Computed values

Compound	Space group	Theory	Remark	Shear sound speed (polycrystalline) [km/s]	Elastic-constant Debye temperature T<sub>D</sub> [K]
monoclinic RbCsH<sub>2</sub>BrCl<sub>3</sub>	C2, #5	DFT (r2SCAN)	-	1.372	147.7
TiSnGe2O8	Immm	SevenNet-0+D3(BJ) (machine-learned potential)	-	4.187	634.8
orthorhombic InScLi<sub>2</sub>Te<sub>4</sub>	Fdd2, #43	DFT (PBEsol)	-	1.904	215.1
ZrNb2Pt	Ama2	PET-OMAD-S (machine-learned potential)	-	2.544	325.5
triclinic Zn<sub>2</sub>Sn<sub>2</sub>P<sub>2</sub>BiSb	P1, #1	DFT (PBEsol)	-	2.195	243.2
YMn3AlGa3O12	R-3	hybrid DFT (HSE06)	not the ground state	4.521	702.1
tetragonal AgCu<sub>3</sub>Ti<sub>4</sub>Zr<sub>4</sub>	I4mm, #107	DFT (PBEsol)	-	2.445	316.6
monoclinic Cu<sub>3</sub>Pt<sub>2</sub>Ag<sub>3</sub>	C2/m, #12	PET-OMat-S (machine-learned potential)	-	1.831	248.4
monoclinic ordered ZrMo<sub>0.75</sub>W<sub>0.25</sub>Si	C2/m, #12	PET-MAD-S 1.6 (machine-learned potential)	-	3.115	401.9
GdY3C8	Immm	MACE-MPA-0 (machine-learned potential)	-	2.790	386.0
trigonal Mg<sub>6</sub>Ca<sub>3</sub>SbP<sub>2</sub>As<sub>3</sub>	P31m, #157	PET-OMAD-S+D3(BJ) (machine-learned potential)	-	3.388	397.8
orthorhombic Au<sub>3</sub>Ba<sub>6</sub>SbAs<sub>2</sub>	Immm, #71	PET-OMat-S (machine-learned potential)	-	1.561	160.1
hexagonal Cu<sub>3</sub>Ca<sub>3</sub>AsPSb	P-62c, #190	PET-OMAD-S (machine-learned potential)	-	3.005	373.7
Fe6Mn2Co	R-3	PET-OMat-S (machine-learned potential)	-	3.183	470.8
FeCo4Al5	P4/mmm	DFT (PBEsol)	-	4.486	659.8
monoclinic Sc<sub>5</sub>Y<sub>3</sub>C<sub>2</sub>N<sub>2</sub>S<sub>4</sub>	Cm, #8	PET-OMat-S (machine-learned potential)	-	4.376	569.4
hexagonal ordered Mg<sub>6</sub>ZnIn<sub>1.5</sub>Ga<sub>0.5</sub>	P-6, #174	SevenNet-0 (machine-learned potential)	-	1.652	199.5
HfZr2AlN	Cmcm	PET-OMAD-S (machine-learned potential)	-	3.115	401.6
orthorhombic Co<sub>4</sub>BC	Fdd2, #43	MACE-MPA-0 (machine-learned potential)	doubtful: it relaxed to a cell whose proportions differ from the given one's by over 8%	2.628	419.8
NiCu2AgAl	Pm	MACE-MPA-0 (machine-learned potential)	-	2.307	322.6
monoclinic ordered Ta<sub>0.25</sub>Nb<sub>0.75</sub>NiSi	Pm, #6	DFT (r2SCAN)	-	3.552	497.7
triclinic Hg<sub>4</sub>Mg<sub>2</sub>Se<sub>5</sub>S	P1, #1	DFT (PBEsol)	-	1.480	165.1
monoclinic Zn<sub>2</sub>CaRb<sub>2</sub>SeS<sub>3</sub>	Cm, #8	SevenNet-0 (machine-learned potential)	-	1.920	213.3
orthorhombic Ir<sub>2</sub>CoMoTi<sub>2</sub>Si<sub>3</sub>	Amm2, #38	PET-OMat-S (machine-learned potential)	-	3.132	432.8
Cd3Sn2PbAs3Sb3	Cm	PET-OMat-S (machine-learned potential)	-	1.534	159.2
orthorhombic Sn<sub>3</sub>PbTeSe<sub>3</sub>	Amm2, #38	PET-OMAD-S (machine-learned potential)	-	1.695	184.9
tetragonal Ni<sub>2</sub>MnSc<sub>3</sub>	P4/mmm, #123	DFT (PBEsol)	-	2.986	399.1
orthorhombic Cr<sub>3</sub>Ti<sub>2</sub>TaP<sub>3</sub>	Amm2, #38	DFT (r2SCAN)	-	4.381	618.5
orthorhombic Mo<sub>3</sub>TaW<sub>5</sub>	Imm2, #44	EAM (force field)	-	2.880	379.6
Y6MnAs2	P-62m	DFT (PBEsol)	-	2.317	266.8
monoclinic ZnInLaTeSe<sub>2</sub>	Pm, #6	MACE-MPA-0 (machine-learned potential)	-	1.527	157.0
Sc4AsTe2Se2	C2/m	DFT (r2SCAN)	-	2.831	320.3